With transition-state theory on rev-vdW-DF2//r2SCAN+rVV10, we obtain for the reaction Ge2H6(g) + H* → GeH3* + GeH4(g) (exchange with a surface group; the molecule's Ge atom gives one of its own H atoms to the leaving group, and takes the surface's) at a surface Ge atom on Ge(111) surface covered with adsorbed hydrogen (1.25 nm² cell) (remark: not checked against measurements) a log10 r (r in s⁻¹ per free site), from the gas phase at 1 Torr and 300 °C of -7.1, a log10 r (r in s⁻¹ per free site), from the gas phase at 1 Torr and 400 °C of -5.5, a log10 r (r in s⁻¹ per free site), from the gas phase at 1 Torr and 500 °C of -4.4, a log₁₀ of the first-order rate constant for reaction from the adsorbed state, in s⁻¹, at 300 °C of 1.9 and a log₁₀ of the first-order rate constant for reaction from the adsorbed state, in s⁻¹, at 400 °C of 3.6.

With transition-state theory on HSE06-D3(BJ)//r2SCAN+rVV10, we obtain for the reaction O-InMe(dmp)* + NH3 → O-In(NH2)(dmp)* + CH4 (co-reactant's ligand exchange; following O-H* + InMe2(dmp) → O-InMe(dmp)* + CH4; the grafted In is bonded to one O of the surface; dmp = 3-dimethylaminopropyl) on (101) surface of α-cristobalite SiO2 with 4.9 Q³ silanols per nm² (1.63 nm² cell) (remark: r2SCAN+rVV10 missed its lab check on barriers; a higher saddle may lie on the way) a log10 of the barrier-crossing rate in s⁻¹ per vacant site from the gas phase at 100 °C and 1 Torr of -6.8, a log10 of the barrier-crossing rate in s⁻¹ per vacant site from the gas phase at 200 °C and 1 Torr of -4.9, a log10 of the barrier-crossing rate in s⁻¹ per vacant site from the gas phase at 300 °C and 1 Torr of -3.7, a log10 of the barrier-crossing rate in s⁻¹ per vacant site from the gas phase at 400 °C and 1 Torr of -2.9, a log10 of the first-order rate constant in s⁻¹ for barrier crossing from the adsorbed state at 100 °C of -4.9 and a log10 of the first-order rate constant in s⁻¹ for barrier crossing from the adsorbed state at 200 °C of -1.3.